Computed values

Task: estimate the DFT-PBEsol result for CeRuPO (P4/nmm).
Answer: density of states within about 0.4 eV of the Fermi level 1.099 states/eV per atom, spin polarisation near the Fermi level 45.66 % and largest spin moment on one atom 0.483 μB